Relaxed structures from a DFT study of Ti on Al's site in Ga3AlP4 (P-43m)

They can include metastable forms and reference structures, such as a clean host or a free molecule. Learned potentials proposed many of the starting structures, and made any amorphous part.

A periodic cell (Al5Ga18P24Ti, charge +1), relaxed in r2SCAN with forces of up to 0.17 eV/Å left:
48
Lattice="-5.4595 -5.4595 5.4595 -5.4595 5.4595 5.4595 -5.4595 0 -10.9189" pbc="T T T"
P -6.822 1.368 -6.822
Ti -10.923 -5.44 -5.453
Ga -8.165 -2.705 -5.481
Al -5.458 0.002 -5.455
Ga -8.178 2.719 -5.435
P -9.539 -4.068 -4.077
P -6.818 -1.364 -4.091
P -9.551 1.359 -4.093
P -12.289 4.082 -4.087
Ga -10.939 -2.702 -2.709
Ga -8.184 -0.003 -2.728
Ga -2.752 -0.017 -2.748
Ga -10.888 2.717 -2.713
Ga -5.465 2.726 -2.729
P -6.823 -4.088 -1.366
P -9.545 -1.362 -1.362
P -4.102 -1.363 -1.366
P -12.281 1.366 -1.365
P -6.827 1.365 -1.368
P -9.551 4.1 -1.358
Ga -8.19 -2.736 -0.001
Al -10.911 0.002 0
Al -5.469 0.002 -0.004
Ga -8.189 2.724 -0.002
P -9.557 -4.087 1.363
P -12.278 -1.361 1.362
P -6.833 -1.363 1.359
P -9.552 1.365 1.364
P -4.101 1.366 1.362
P -6.83 4.101 1.358
Ga -5.44 -2.703 2.706
Ga -13.629 -0.018 2.746
Ga -8.195 -0.003 2.725
Ga -2.744 0.025 2.743
Ga -10.916 2.725 2.725
Ga -5.492 2.719 2.71
P -6.838 -4.071 4.076
P -9.561 -1.363 4.088
P -4.093 -1.359 4.093
P -6.828 1.359 4.09
P -4.1 4.089 4.09
Ga -8.203 2.716 5.432
Ga -8.214 -2.706 5.476
Al -10.922 0.001 5.454
Al -5.46 0.008 5.458
P -6.828 -1.357 6.823
P -9.559 1.366 6.822
Ga -8.177 0.025 8.173

A periodic cell (Al5Ga18P24Ti, charge -1, atomic moments summing to 1.5 μB), relaxed in r2SCAN:
48
Lattice="-5.4595 -5.4595 5.4595 -5.4595 5.4595 5.4595 -5.4595 0 -10.9189" pbc="T T T"
P -6.815 1.358 -6.842
Al -5.453 0.008 -5.481
Ga -8.18 2.714 -5.48
Ga -8.181 -2.714 -5.447
P -9.511 -4.045 -4.052
P -6.803 -1.343 -4.099
P -9.553 1.365 -4.093
Ga -10.902 -2.711 -2.725
Ga -5.46 -2.723 -2.726
Ga -8.19 0.002 -2.735
Ga -2.738 0.02 -2.743
Ga -10.936 2.713 -2.717
P -4.09 -1.365 -1.372
P -6.822 1.369 -1.373
P -9.547 4.091 -1.368
P -6.816 -4.086 -1.348
P -9.556 -1.338 -1.345
P -12.291 1.354 -1.349
Ga -8.19 -2.718 -0.001
Al -10.931 0.006 0.019
Al -5.45 0.008 -0.018
Ga -8.19 2.729 -0.002
P -9.565 -4.086 1.345
P -6.822 -1.339 1.343
P -4.087 1.354 1.348
P -12.29 -1.367 1.372
P -9.558 1.37 1.37
P -6.835 4.09 1.366
Ga -10.92 -2.723 2.723
Ga -5.475 -2.712 2.721
Ga -13.642 0.02 2.739
Ga -8.19 0.002 2.731
Ga -2.74 -0.021 2.735
Ga -5.445 2.714 2.715
P -6.869 -4.045 4.048
P -4.107 -1.361 4.106
P -9.577 -1.341 4.095
P -6.827 1.365 4.091
P -4.055 4.047 4.051
Ga -8.199 -2.714 5.441
Ti -5.462 -5.456 5.46
Al -10.93 0.007 5.479
Al -5.462 0.004 5.461
Ga -8.2 2.713 5.476
P -6.817 -1.362 6.813
P -9.566 1.357 6.837
P -6.867 4.044 6.867
Ga -8.181 -0.018 8.182

A periodic cell (Al5Ga18P24Ti, charge -3), relaxed in r2SCAN:
48
Lattice="-5.4595 -5.4595 5.4595 -5.4595 5.4595 5.4595 -5.4595 0 -10.9189" pbc="T T T"
Ti -5.464 0.004 -10.896
P -6.851 -1.362 -9.51
Ga -8.205 0.004 -8.168
P -9.564 -1.358 -6.798
P -6.811 1.364 -6.829
Al -10.913 0.006 -5.453
Al -5.448 0.016 -5.466
Ga -8.18 2.739 -5.485
Ga -8.187 -2.732 -5.446
P -9.516 -4.084 -4.058
P -12.258 -1.365 -4.111
P -6.807 -1.334 -4.097
P -9.551 1.381 -4.096
Ga -10.89 -2.719 -2.73
Ga -5.458 -2.703 -2.717
Ga -13.615 -0.004 -2.743
Ga -8.185 0.022 -2.734
Ga -2.733 0.009 -2.748
Ga -10.93 2.729 -2.717
P -4.092 -1.35 -1.362
P -14.981 -1.332 -1.379
P -6.813 1.376 -1.361
P -9.542 4.108 -1.353
P -6.806 -4.078 -1.335
P -9.548 -1.322 -1.34
P -12.27 1.352 -1.344
Ga -8.183 -2.7 0.005
Al -10.913 0.012 0.031
Al -5.451 0.01 -0.005
Ga -8.185 2.745 0.006
P -9.557 -4.081 1.351
P -12.27 -1.356 1.382
P -6.814 -1.334 1.363
P -9.553 1.381 1.383
P -4.091 1.361 1.361
P -6.824 4.1 1.363
Ga -10.908 -2.71 2.733
Ga -5.461 -2.731 2.743
Ga -8.176 0.022 2.746
Ga -5.421 2.744 2.74
Ga -13.62 0.011 2.755
P -6.843 -4.087 4.072
P -9.564 -1.328 4.103
P -6.81 1.384 4.106
Ga -8.179 -2.725 5.444
Al -10.92 0.013 5.48
Ga -8.187 2.73 5.49
P -9.552 1.356 6.839

A periodic cell (Al5Ga18P24Ti, charge -3, atomic moments summing to 1.4 μB), relaxed in r2SCAN:
48
Lattice="-5.4595 -5.4595 5.4595 -5.4595 5.4595 5.4595 -5.4595 0 -10.9189" pbc="T T T"
P -6.807 1.352 -6.848
Al -5.454 0.009 -5.48
Ga -8.173 2.714 -5.487
Ga -8.193 -2.718 -5.439
P -9.523 -4.072 -4.07
P -6.805 -1.333 -4.1
P -9.554 1.368 -4.097
Ga -10.892 -2.717 -2.738
Ga -5.459 -2.715 -2.73
Ga -13.637 -0.02 -2.738
Ga -8.19 0.012 -2.736
Ga -2.735 0.03 -2.739
Ga -10.939 2.713 -2.713
P -4.09 -1.366 -1.366
P -6.819 1.373 -1.366
P -9.553 4.093 -1.37
P -6.81 -4.074 -1.344
P -9.556 -1.333 -1.347
P -12.295 1.349 -1.342
Ga -8.189 -2.706 -0.002
Al -10.932 0.002 0.017
Al -5.449 0.005 -0.015
Ga -8.191 2.732 -0.002
P -9.569 -4.076 1.34
P -6.821 -1.334 1.344
P -4.083 1.353 1.341
P -12.289 -1.368 1.369
P -1.427 -1.416 1.421
P -9.563 1.373 1.365
P -6.831 4.093 1.366
Ga -10.919 -2.719 2.726
Ga -5.481 -2.72 2.732
Ga -13.643 0.03 2.736
Ga -8.187 0.013 2.729
Ga -2.744 -0.019 2.736
Ga -5.438 2.719 2.712
P -6.85 -4.072 4.063
P -4.114 -1.357 4.112
P -9.574 -1.333 4.093
P -6.824 1.368 4.093
Ga -8.185 -2.715 5.429
Al -10.929 0.005 5.478
Al -5.462 -0.001 5.46
Ga -8.209 2.707 5.48
Ti -5.471 5.42 5.471
P -6.81 -1.359 6.807
P -9.573 1.347 6.843
P -9.507 -1.399 9.507

A periodic cell (Al5Ga18P24Ti, charge -3, atomic moments summing to 2.1 μB), relaxed in r2SCAN:
48
Lattice="-5.4595 -5.4595 5.4595 -5.4595 5.4595 5.4595 -5.4595 0 -10.9189" pbc="T T T"
P -6.819 1.342 -6.846
Al -5.457 0.01 -5.479
Ga -8.17 2.724 -5.487
Ga -8.185 -2.731 -5.435
P -9.513 -4.072 -4.055
P -6.809 -1.333 -4.096
P -9.56 1.38 -4.102
Ga -10.891 -2.732 -2.727
Ga -5.462 -2.715 -2.726
Ga -13.628 -0.042 -2.741
Ga -8.193 0.023 -2.74
Ga -2.745 0.032 -2.749
Ga -10.944 2.726 -2.713
P -14.965 -1.404 -1.411
P -4.092 -1.358 -1.369
P -9.555 -1.33 -1.355
P -6.816 1.374 -1.371
P -9.549 4.098 -1.367
P -6.808 -4.072 -1.334
P -12.293 1.343 -1.35
Ga -8.188 -2.698 -0.001
Al -10.928 0.004 0.014
Al -5.453 0.007 -0.016
Ga -8.191 2.729 -0.002
P -9.572 -4.072 1.331
P -12.287 -1.359 1.369
P -1.421 -1.413 1.415
P -6.822 -1.327 1.351
P -4.088 1.343 1.35
P -9.563 1.373 1.368
P -6.832 4.097 1.364
Ga -10.917 -2.716 2.723
Ga -5.486 -2.731 2.723
Ga -13.635 0.033 2.744
Ga -8.183 0.024 2.734
Ga -2.753 -0.044 2.74
Ga -5.436 2.728 2.712
P -6.867 -4.07 4.048
P -4.119 -1.38 4.117
P -9.568 -1.332 4.092
P -6.82 1.379 4.1
Ga -8.196 -2.73 5.43
Al -10.925 0.008 5.478
Al -5.461 -0.007 5.46
Ga -8.211 2.721 5.484
Ti -5.467 5.444 5.462
P -6.803 -1.381 6.801
P -9.562 1.341 6.844

A periodic cell (Al5Ga18P24Ti, charge -2, atomic moments summing to 1.8 μB), relaxed in r2SCAN:
48
Lattice="-5.4595 -5.4595 5.4595 -5.4595 5.4595 5.4595 -5.4595 0 -10.9189" pbc="T T T"
P -6.806 1.349 -6.844
Al -5.445 0.007 -5.471
Ga -8.173 2.705 -5.486
Ga -8.194 -2.723 -5.436
P -9.531 -4.067 -4.072
P -6.807 -1.332 -4.099
P -9.557 1.37 -4.096
Ga -10.893 -2.722 -2.737
Ga -5.455 -2.7 -2.729
Ga -8.189 0.01 -2.734
Ga -2.734 0.033 -2.737
Ga -10.941 2.706 -2.708
P -6.815 -4.072 -1.352
P -4.086 -1.359 -1.364
P -9.56 -1.329 -1.352
P -6.819 1.377 -1.373
P -9.552 4.098 -1.372
P -12.301 1.349 -1.341
Ga -8.187 -2.689 -0.004
Al -10.928 0.005 0.019
Al -5.456 0.006 -0.021
Ga -8.189 2.746 -0.002
P -9.558 -4.072 1.344
P -6.819 -1.331 1.349
P -4.083 1.351 1.341
P -12.294 -1.361 1.364
P -9.558 1.375 1.366
P -6.83 4.098 1.369
Ga -10.921 -2.702 2.722
Ga -5.482 -2.723 2.734
Ga -13.645 0.033 2.733
Ga -8.189 0.01 2.728
Ga -2.743 -0.015 2.737
Ga -5.44 2.709 2.709
P -4.043 4.04 4.041
P -6.847 -4.066 4.067
P -4.11 -1.367 4.11
P -9.57 -1.333 4.095
P -6.824 1.369 4.097
Ga -8.185 -2.722 5.431
Al -10.935 0.005 5.47
Al -5.461 -0.002 5.459
Ga -8.213 2.7 5.482
Ti -5.471 5.407 5.468
P -6.809 -1.368 6.806
P -9.576 1.345 6.845
P -6.889 4.026 6.885
Ga -8.179 -0.019 8.181

A periodic cell (Al5Ga18P24Ti, atomic moments summing to 0.8 μB), relaxed in r2SCAN:
48
Lattice="-5.4595 -5.4595 5.4595 -5.4595 5.4595 5.4595 -5.4595 0 -10.9189" pbc="T T T"
P -6.808 1.36 -6.835
Ga -8.166 -2.696 -5.464
Al -5.447 0.008 -5.465
Ga -8.175 2.705 -5.46
P -9.521 -4.028 -4.066
P -6.805 -1.346 -4.094
P -9.549 1.357 -4.091
Ga -10.92 -2.696 -2.714
Ga -5.458 -2.729 -2.732
Ga -8.186 -0.003 -2.729
Ga -2.733 -0.006 -2.735
Ga -10.915 2.706 -2.715
Ga -5.462 2.731 -2.731
P -6.829 -4.088 -1.366
P -4.095 -1.369 -1.366
P -12.289 1.359 -1.352
P -6.823 1.369 -1.37
P -9.553 4.091 -1.365
P -9.552 -1.347 -1.348
Ga -8.19 -2.727 -0.001
Al -10.924 0.005 0.012
Al -5.457 0.006 -0.013
Ga -8.19 2.726 -0.002
P -6.827 -1.347 1.347
P -4.09 1.361 1.349
P -9.551 -4.088 1.364
P -12.285 -1.369 1.364
P -9.556 1.367 1.367
P -6.828 4.09 1.362
Ga -5.459 -2.697 2.711
Ga -13.647 -0.005 2.732
Ga -8.194 -0.003 2.726
Ga -2.73 0.004 2.726
Ga -5.465 2.707 2.713
P -6.858 -4.029 4.063
P -4.092 -1.352 4.092
P -9.576 -1.345 4.091
P -6.83 1.356 4.088
P -4.075 4.039 4.074
Ti -5.464 -5.445 5.463
Ga -8.214 -2.696 5.459
Al -10.935 0.007 5.464
Al -5.461 0.006 5.459
Ga -8.206 2.703 5.456
P -6.83 -1.35 6.825
P -9.572 1.358 6.833
P -6.849 4.034 6.846
Ga -8.192 0.004 8.19

A periodic cell (Al11Ga36P48Ti, charge +1), relaxed in r2SCAN:
96
Lattice="5.4595 10.9189 5.4595 5.4595 5.4595 -10.9189 -5.4595 10.9189 -5.4595" pbc="T T T"
Ga 0.026 13.63 -13.624
P 1.367 15.018 -12.275
Ga 2.714 8.211 -10.895
Al 0.006 10.926 -10.914
Ga 2.737 13.649 -10.913
Al 0.002 16.38 -10.909
Ga 2.73 19.108 -10.916
P 4.094 9.567 -9.553
P 1.364 12.292 -9.554
P -1.369 15.018 -9.554
P 4.092 15.021 -9.552
P 1.364 17.749 -9.556
P 4.092 20.478 -9.553
Ga 2.707 5.494 -8.166
Ga -0.004 8.199 -8.185
Ga 5.437 8.212 -8.169
Ga 2.728 10.93 -8.184
Ga -2.707 10.954 -8.212
Ga 5.453 13.648 -8.193
Ga 0.005 13.659 -8.191
Ga 2.73 16.386 -8.188
Ga 5.456 19.108 -8.19
Ga 2.729 21.84 -8.19
P 4.097 6.829 -6.814
P 1.365 9.559 -6.828
P 6.828 9.558 -6.823
P -1.353 12.288 -6.823
P 4.095 12.29 -6.821
P 1.368 15.02 -6.826
P 6.816 15.019 -6.827
P 4.096 17.749 -6.821
P 1.366 20.477 -6.827
P 6.824 20.473 -6.827
P 4.094 23.202 -6.821
Ga 2.733 2.739 -5.464
Al 0.006 5.466 -5.453
Ga 2.728 8.2 -5.455
Al 0.01 10.921 -5.458
Al 5.453 10.919 -5.462
Ga 8.169 13.633 -5.484
Ga -2.708 13.671 -5.482
Ga 2.729 13.653 -5.458
Al -0.002 16.378 -5.467
Al 5.451 16.38 -5.459
Ga 2.726 19.11 -5.462
Ga -2.704 8.171 -5.434
P 1.366 6.832 -4.096
P -1.355 9.558 -4.093
P 4.094 9.56 -4.092
P -4.083 12.305 -4.084
P 1.364 12.29 -4.096
P 6.822 12.286 -4.099
P -1.363 15.018 -4.091
P 4.093 15.018 -4.094
P 9.53 14.995 -4.065
P 1.361 17.745 -4.098
P 6.813 17.75 -4.098
P 4.091 20.478 -4.099
Ga -0.025 19.092 -2.75
Ga 0.026 2.753 -2.746
Ga -2.723 5.461 -2.723
Ga 2.735 5.47 -2.732
Ga 0.007 8.189 -2.722
Ga 5.461 8.192 -2.731
Ga -2.707 10.902 -2.708
Ga 2.731 10.926 -2.73
Ga 0.003 13.648 -2.729
Ga 5.456 13.65 -2.733
Ga 2.729 16.381 -2.731
P 1.368 4.108 -1.366
P -1.362 6.827 -1.363
P 4.098 6.831 -1.365
P 1.368 9.562 -1.367
P -1.361 12.289 -1.362
P 4.097 12.289 -1.364
P 1.366 15.019 -1.368
P 6.82 15.017 -1.369
P -1.363 17.738 -1.363
P 4.099 17.742 -1.365
P 1.394 20.455 -1.39
Al 0.003 5.468 0.002
Ga 2.726 8.188 -0.006
Al 0.002 10.915 0.002
Al 5.46 10.919 -0.01
Ga 2.728 13.649 -0.004
Al 0.001 16.37 0.001
Ti 0.007 21.816 0.006
P 1.364 6.831 1.364
P 4.092 9.56 1.356
P 1.364 12.29 1.364
P 6.821 12.29 1.353
P 4.092 15.013 1.365
P 1.365 17.738 1.363
Ga 2.725 5.461 2.725
Ga 2.712 10.903 2.713
P 4.094 12.295 4.092

A periodic cell (Al11Ga36P48Ti, charge -1, atomic moments summing to 1.4 μB), relaxed in r2SCAN:
96
Lattice="5.4595 10.9189 5.4595 5.4595 5.4595 -10.9189 -5.4595 10.9189 -5.4595" pbc="T T T"
P 1.364 15.012 -12.292
Ga 2.724 13.647 -10.925
Al -0.003 16.37 -10.93
Ga 2.73 19.108 -10.919
P 4.091 9.549 -9.555
P 1.361 12.279 -9.563
P -1.366 15.012 -9.557
P 4.096 15.008 -9.559
P 1.359 17.739 -9.561
P 4.094 20.476 -9.555
Ga 5.477 8.193 -8.18
Ga 2.73 10.914 -8.195
Ga -0.004 13.638 -8.193
Ga 5.463 13.646 -8.185
Ga 2.732 16.375 -8.195
Ga 5.46 19.106 -8.191
Ga 2.728 21.837 -8.185
Ga 5.436 24.556 -8.184
P 4.094 6.822 -6.827
P 1.363 9.553 -6.827
P 6.825 9.571 -6.812
P -1.366 12.281 -6.827
P 4.094 12.277 -6.823
P 1.364 15.008 -6.836
P 6.829 15.009 -6.827
P 4.1 17.734 -6.827
P 1.362 20.469 -6.825
P 6.815 20.484 -6.833
P 4.091 23.189 -6.806
Ga 2.727 8.178 -5.464
Al -0.009 10.911 -5.464
Al 5.452 10.913 -5.45
Ga 2.729 13.645 -5.463
Al 0.01 16.373 -5.468
Al 5.471 16.371 -5.46
Ga 2.74 19.105 -5.463
Ga 8.182 19.11 -5.479
Al 5.46 21.829 -5.465
Ga 8.183 13.636 -5.437
Ga -2.72 13.652 -5.444
P 1.358 6.82 -4.1
P 4.085 9.549 -4.097
P -1.371 9.552 -4.097
P -4.058 12.326 -4.059
P 1.36 12.28 -4.103
P 6.802 12.27 -4.088
P -1.351 15.03 -4.096
P 4.096 15.01 -4.099
P 9.515 14.974 -4.057
P 1.373 17.73 -4.118
P 6.829 17.74 -4.099
P 4.114 20.467 -4.109
Ga 2.725 5.454 -2.731
Ga -0.005 8.188 -2.736
Ga 5.457 8.185 -2.732
Ga -2.725 10.936 -2.726
Ga 2.725 10.916 -2.729
Ga 0.001 13.649 -2.732
Ga 5.457 13.646 -2.721
Ga -2.724 16.385 -2.726
Ga 2.735 16.378 -2.733
Ga 8.181 16.354 -2.723
Ga 0.024 19.095 -2.737
Ga 5.465 19.098 -2.737
Ga 2.738 21.814 -2.739
P 1.365 4.091 -1.37
P -1.362 6.822 -1.364
P 4.097 6.818 -1.367
P 1.361 9.549 -1.365
P -1.353 12.285 -1.355
P 4.093 12.274 -1.361
P 1.365 15.016 -1.367
P -1.362 17.746 -1.363
P 4.114 17.729 -1.37
P 1.404 20.434 -1.405
P 6.812 15.007 -1.347
Al -0.001 5.446 -0.002
Ga 2.735 8.187 0.003
Al 0 10.916 -0.002
Al 5.46 10.911 0.009
Ga 2.729 13.646 -0.001
Ga 8.183 13.638 0.005
Al 0.002 16.383 0
Al 5.456 16.369 -0.001
Ga 2.737 19.097 -0.025
Ti 0.002 21.83 0.001
P 1.351 12.284 1.349
P 1.36 6.821 1.358
P 4.094 9.549 1.368
P 6.821 12.279 1.366
P 4.088 15.024 1.354
P 1.364 17.749 1.361
Ga 2.724 10.934 2.722
Ga 5.442 13.65 2.721
Ga 2.725 16.381 2.724
P 4.058 12.317 4.057

A periodic cell (Al11Ga36P48Ti, atomic moments summing to 0.8 μB), relaxed in r2SCAN:
96
Lattice="5.4595 10.9189 5.4595 5.4595 5.4595 -10.9189 -5.4595 10.9189 -5.4595" pbc="T T T"
Ga 0.001 13.645 -13.636
P 1.37 15.016 -12.278
Al 0.01 10.918 -10.927
Ga 2.731 13.645 -10.914
Al -0.001 16.376 -10.919
Ga 2.734 19.106 -10.915
P 4.096 9.547 -9.556
P 1.363 12.282 -9.556
P -1.366 15.014 -9.555
P 4.096 15.014 -9.556
P 1.363 17.743 -9.558
P 4.093 20.481 -9.552
Ga 2.703 5.458 -8.161
Ga 0.002 8.192 -8.194
Ga 5.459 8.192 -8.176
Ga -2.702 10.918 -8.218
Ga 2.731 10.914 -8.192
Ga 5.455 13.643 -8.189
Ga 0.005 13.651 -8.19
Ga 2.732 16.379 -8.193
Ga 5.458 19.104 -8.194
Ga 2.729 21.843 -8.186
P 4.09 6.826 -6.817
P 1.365 9.555 -6.826
P 6.829 9.558 -6.819
P -1.357 12.284 -6.83
P 4.093 12.279 -6.823
P 1.369 15.017 -6.827
P 6.818 15.015 -6.833
P 4.099 17.738 -6.827
P 1.364 20.474 -6.828
P 6.825 20.474 -6.834
P 4.095 23.202 -6.814
Ga 2.726 2.732 -5.458
Al -0.007 5.46 -5.451
Ga -2.718 8.187 -5.46
Ga 2.729 8.192 -5.455
Ti -5.454 10.907 -5.454
Al 0.001 10.917 -5.461
Al 5.458 10.916 -5.457
Ga -2.717 13.65 -5.461
Ga 2.729 13.647 -5.46
Ga 8.178 13.644 -5.463
Al 0.002 16.374 -5.463
Al 5.461 16.375 -5.459
Ga 2.735 19.107 -5.468
Ga 8.18 19.109 -5.46
P 1.364 6.822 -4.096
P -1.359 9.558 -4.09
P 4.094 9.558 -4.092
P -4.055 12.299 -4.054
P 1.362 12.284 -4.098
P 6.815 12.286 -4.094
P -1.36 15.017 -4.091
P 4.093 15.015 -4.096
P 1.366 17.744 -4.107
P 6.82 17.742 -4.094
P 4.112 20.471 -4.117
P 9.508 14.997 -4.049
Ga -2.729 5.464 -2.731
Ga 2.727 5.455 -2.729
Ga 0.003 8.185 -2.729
Ga 5.459 8.187 -2.731
Ga -2.704 10.921 -2.703
Ga 2.726 10.919 -2.728
Ga 0.004 13.646 -2.726
Ga 5.452 13.648 -2.724
Ga 2.732 16.384 -2.731
Ga -0.002 19.103 -2.743
P 1.363 4.087 -1.365
P -1.361 6.824 -1.361
P 4.097 6.819 -1.368
P 1.363 9.554 -1.365
P 4.093 12.278 -1.361
P 1.367 15.021 -1.368
P -1.361 17.747 -1.362
P 4.105 17.744 -1.366
P 1.408 20.457 -1.413
P -1.349 12.287 -1.35
P 6.803 15.011 -1.348
Al 0.001 5.453 0
Ga 2.73 8.184 -0.006
Al 0.002 10.915 0.002
Al 5.461 10.915 0.001
Ga 2.726 13.646 -0.003
Al 0.002 16.378 0.001
P 1.36 6.825 1.359
P 4.088 9.555 1.357
P 1.353 12.286 1.351
P 6.825 12.283 1.359
P 4.086 15.015 1.363
P 1.363 17.75 1.361
Ga 2.73 5.464 2.73
Ga 2.71 10.921 2.708
Ga 5.459 13.65 2.718
P 4.063 12.292 4.061

A periodic cell (Al5Ga18P24Ti, charge +1), relaxed in HSE06:
48
Lattice="-5.4595 -5.4595 5.4595 -5.4595 5.4595 5.4595 -5.4595 0 -10.9189" pbc="T T T"
P -6.822 1.368 -6.822
Ti -10.923 -5.44 -5.453
Ga -8.165 -2.705 -5.481
Al -5.458 0.002 -5.455
Ga -8.178 2.719 -5.435
P -9.539 -4.068 -4.077
P -6.818 -1.364 -4.091
P -9.551 1.359 -4.093
P -12.289 4.082 -4.087
Ga -10.939 -2.702 -2.709
Ga -8.184 -0.003 -2.728
Ga -2.752 -0.017 -2.748
Ga -10.888 2.717 -2.713
Ga -5.465 2.726 -2.729
P -6.823 -4.088 -1.366
P -9.545 -1.362 -1.362
P -4.102 -1.363 -1.366
P -12.281 1.366 -1.365
P -6.827 1.365 -1.368
P -9.551 4.1 -1.358
Ga -8.19 -2.736 -0.001
Al -10.911 0.002 0
Al -5.469 0.002 -0.004
Ga -8.189 2.724 -0.002
P -9.557 -4.087 1.363
P -12.278 -1.361 1.362
P -6.833 -1.363 1.359
P -9.552 1.365 1.364
P -4.101 1.366 1.362
P -6.83 4.101 1.358
Ga -5.44 -2.703 2.706
Ga -13.629 -0.018 2.746
Ga -8.195 -0.003 2.725
Ga -2.744 0.025 2.743
Ga -10.916 2.725 2.725
Ga -5.492 2.719 2.71
P -6.838 -4.071 4.076
P -9.561 -1.363 4.088
P -4.093 -1.359 4.093
P -6.828 1.359 4.09
P -4.1 4.089 4.09
Ga -8.203 2.716 5.432
Ga -8.214 -2.706 5.476
Al -10.922 0.001 5.454
Al -5.46 0.008 5.458
P -6.828 -1.357 6.823
P -9.559 1.366 6.822
Ga -8.177 0.025 8.173

A periodic cell (Al5Ga18P24Ti, net moment 1 μB), relaxed in HSE06:
48
Lattice="-5.4595 -5.4595 5.4595 -5.4595 5.4595 5.4595 -5.4595 0 -10.9189" pbc="T T T"
P -6.808 1.36 -6.835
Ga -8.166 -2.696 -5.464
Al -5.447 0.008 -5.465
Ga -8.175 2.705 -5.46
P -9.521 -4.028 -4.066
P -6.805 -1.346 -4.094
P -9.549 1.357 -4.091
Ga -10.92 -2.696 -2.714
Ga -5.458 -2.729 -2.732
Ga -8.186 -0.003 -2.729
Ga -2.733 -0.006 -2.735
Ga -10.915 2.706 -2.715
Ga -5.462 2.731 -2.731
P -6.829 -4.088 -1.366
P -4.095 -1.369 -1.366
P -12.289 1.359 -1.352
P -6.823 1.369 -1.37
P -9.553 4.091 -1.365
P -9.552 -1.347 -1.348
Ga -8.19 -2.727 -0.001
Al -10.924 0.005 0.012
Al -5.457 0.006 -0.013
Ga -8.19 2.726 -0.002
P -6.827 -1.347 1.347
P -4.09 1.361 1.349
P -9.551 -4.088 1.364
P -12.285 -1.369 1.364
P -9.556 1.367 1.367
P -6.828 4.09 1.362
Ga -5.459 -2.697 2.711
Ga -13.647 -0.005 2.732
Ga -8.194 -0.003 2.726
Ga -2.73 0.004 2.726
Ga -5.465 2.707 2.713
P -6.858 -4.029 4.063
P -4.092 -1.352 4.092
P -9.576 -1.345 4.091
P -6.83 1.356 4.088
P -4.075 4.039 4.074
Ti -5.464 -5.445 5.463
Ga -8.214 -2.696 5.459
Al -10.935 0.007 5.464
Al -5.461 0.006 5.459
Ga -8.206 2.703 5.456
P -6.83 -1.35 6.825
P -9.572 1.358 6.833
P -6.849 4.034 6.846
Ga -8.192 0.004 8.19

A periodic cell (Al5Ga18P24Ti, charge -1, net moment 2 μB), relaxed in HSE06:
48
Lattice="-5.4595 -5.4595 5.4595 -5.4595 5.4595 5.4595 -5.4595 0 -10.9189" pbc="T T T"
P -6.802 1.341 -6.844
Al -5.444 0.001 -5.479
Ga -8.176 2.707 -5.496
Ga -8.179 -2.712 -5.438
P -6.801 -1.337 -4.096
P -9.558 1.374 -4.099
P -9.503 -4.039 -4.042
Ga -10.899 -2.71 -2.723
Ga -5.455 -2.717 -2.725
Ga -13.637 -0.027 -2.735
Ga -8.195 0.009 -2.739
Ga -2.741 0.024 -2.746
Ga -10.951 2.707 -2.714
P -4.079 -1.369 -1.368
P -6.825 1.374 -1.374
P -9.551 4.087 -1.377
P -6.812 -4.081 -1.344
P -9.56 -1.331 -1.345
P -12.294 1.343 -1.335
Ga -8.191 -2.71 -0.002
Al -10.929 0.004 0.029
Al -5.453 0.003 -0.03
Ga -8.19 2.737 -0.001
P -9.567 -4.08 1.342
P -6.822 -1.331 1.342
P -4.088 1.343 1.331
P -12.301 -1.37 1.365
P -9.554 1.372 1.372
P -6.828 4.086 1.375
Ga -10.925 -2.716 2.721
Ga -5.481 -2.709 2.719
Ga -13.639 0.025 2.742
Ga -8.185 0.008 2.738
Ga -2.743 -0.026 2.732
Ga -5.428 2.708 2.712
P -6.877 -4.039 4.038
P -4.108 -1.363 4.109
P -9.579 -1.339 4.095
P -6.822 1.375 4.097
P -4.053 4.044 4.05
Ga -8.199 -2.712 5.435
Ti -5.464 -5.449 5.462
Al -10.936 0.002 5.478
Al -5.46 0.006 5.457
Ga -8.206 2.706 5.492
P -6.81 -1.362 6.806
P -9.578 1.342 6.844
P -6.872 4.038 6.872

A periodic cell (Al5Ga18P24Ti, charge -3, net moment 2 μB), relaxed in HSE06:
48
Lattice="-5.4595 -5.4595 5.4595 -5.4595 5.4595 5.4595 -5.4595 0 -10.9189" pbc="T T T"
P -6.804 1.341 -6.848
Al -5.449 0.004 -5.478
Ga -8.174 2.709 -5.497
Ga -8.187 -2.718 -5.437
P -9.511 -4.057 -4.054
P -6.805 -1.332 -4.097
P -9.562 1.378 -4.102
Ga -10.893 -2.718 -2.73
Ga -5.461 -2.714 -2.726
Ga -13.633 -0.028 -2.735
Ga -8.197 0.016 -2.741
Ga -2.738 0.029 -2.744
Ga -10.947 2.711 -2.709
P -4.084 -1.366 -1.367
P -6.823 1.377 -1.374
P -9.552 4.094 -1.373
P -6.81 -4.079 -1.341
P -9.558 -1.331 -1.346
P -12.292 1.34 -1.332
Ga -8.189 -2.706 -0.002
Al -10.925 0.001 0.027
Al -5.456 0.002 -0.028
Ga -8.19 2.736 -0.002
P -9.57 -4.079 1.339
P -6.821 -1.33 1.345
P -4.089 1.342 1.331
P -12.297 -1.369 1.363
P -1.422 -1.419 1.42
P -9.556 1.377 1.372
P -6.827 4.092 1.37
Ga -10.919 -2.715 2.721
Ga -5.482 -2.718 2.726
Ga -13.639 0.029 2.738
Ga -8.182 0.015 2.737
Ga -2.748 -0.026 2.733
Ga -5.43 2.714 2.71
P -6.866 -4.055 4.047
P -4.115 -1.363 4.115
P -9.576 -1.333 4.095
P -6.819 1.378 4.1
Ga -8.191 -2.716 5.43
Al -10.931 0.004 5.478
Al -5.461 0 5.459
Ga -8.211 2.707 5.49
Ti -5.469 5.443 5.466
P -6.805 -1.364 6.803
P -9.575 1.339 6.847
P -9.508 -1.407 9.505
